DFT results

- rutile VO2 (P42/mnm): r²SCAN+U+rVV10 fit to orders, Monte Carlo Curie point from a fit to magnetic orderings 72 K